First-principles data

bare W(110), reaction [C2H3O2]* + Mo(NtBu)2(NMe2)2 → NMe2* + [C2H3O2]Mo(NtBu)2(NMe2)* (Mo(NtBu)2(NMe2)2 = bis(tert-butylimido)bis(dimethylamido)molybdenum) at a full inhibitor layer of acetic acid (bound by AcOH → C2H3O2* + ½ H2; 7.4 per nm²), less one molecule per cell,, 1.48 nm² cell | r2SCAN+rVV10 (remark: not checked against measurements; from a constrained structure, not a true saddle) | transition-state energy relative to the separated reactants: 4.41 eV | activation barrier from the adsorbed state: 5.02 eV
reaction Ti(CH3NCH2)(N(CH3)2)3* → Ti(N(CH3)2)3* + CH3NCH2* on Si-terminated TiSi(210) (axes b < c < a) | rev-vdW-DF2 (remark: this method missed its lab check; the barrier may be too low, as DFT didn't follow the whole path) | forward activation barrier from the adsorbed reactant: 0.58 eV
bixbyite-structure In2O3(111) fluorinated to 3.4 F per nm², reaction In* + 3 F* + TMEDA(g) → In vacancy + InF3(TMEDA)(g) (TMEDA = tetramethylethylenediamine) at a top In atom (originally bonded to 3 O and 3 F), 1.78 nm² cell | HSE06-D3(BJ)//r2SCAN+rVV10 (remark: not checked against measurements) | overall reaction energy, normalised to the number of atoms removed: 3.86 eV
Si(110), with one H on each top Si atom, reaction PH3 → PH2* + H* (opening one of the surface's Si-Si bonds), 1.25 nm² cell | optB88-vdW//r2SCAN+rVV10 (remark: r2SCAN+rVV10 missed its lab check on barriers) | activation barrier from the adsorbed state: 1.87 eV | transition-state energy relative to the separated reactants: 1.66 eV
Mo(110), with half a layer of O in threefold hollows (2×1), C atom (bonded to 3 H and C) of intact adsorbed BuNH2, coverage 0.89 per nm² | r2SCAN+rVV10 | minimum bond distance r_min(C–H): 1.09 Å | largest bonded C–H distance: 1.10 Å | r(C-C): 1.52 Å | perpendicular height above the outermost heavy atom of the adsorbate-free substrate: 2.8 Å
amorphous In-Ga-Zn-O (In:Ga:Zn = 2:1:3), O atom (of those within 4 Å) whose 1s level changes most at an O vacancy holding one H (charge -1; with two electrons trapped on metals) | r2SCAN ΔSCF (remark: not checked against measurements; a learned potential made the glass; without the cell's charged background, about 0.2 eV higher per unit of positive charge; some sites may ionize in a larger cell; some sites include a lasting rearrangement of the glass; most sites are probably less stable than at charge +1) | mean O 1s binding energy of 6 sites minus that of all O atoms in the defect-free film: -0.26 eV | ΔBE(O 1s) relative to the O mean in the defect-free film (min of 6 sites): -0.85 eV | highest of 6 site-resolved oxygen 1s binding-energy shifts, with the oxygen mean in the defect-free film taken as zero: 0.27 eV
hydroxylated hexagonal La2O3(0001), with 10.0 OH per nm², O atom (in CH3O3S; bonded to S; accepting an H bond from O) of the adsorbed product of the step OH* + MeSO3H → O3SMe* + H2O, coverage 0.83 per nm² | HSE06 ΔSCF on r2SCAN+rVV10 geometries (remark: not checked against measurements; one of several forms of this termination; the surface is metastable, as it has a lower form; the product may have lower forms; a little less sure, as it converged slowly) | O 1s binding energy shift relative to O bonded to S in gas-phase methanesulfonic acid: -2.29 eV
amorphous In-Ga-Zn-O (In:Ga:Zn = 1:3:2), O atom (neighbours Ga at 1.83 Å (which has 4 O), Ga at 1.94 Å (5 O), In at 2.17 Å (5 O); 3.33 Å from the defect) at an O vacancy (charge +1; the missing O was bonded to 2 In and 2 Zn; nearest metals In at 1.9 Å, In at 2.3 Å, Zn at 2.3 Å, Zn at 2.4 Å and Zn at 3.4 Å) | LAK on r2SCAN geometries (remark: a learned potential made the glass; this form is never the stable one in HSE06) | s-orbital spin population in the atom's PAW sphere: 0.005 electrons | p-orbital spin population in the atom's PAW sphere: 0.044 electrons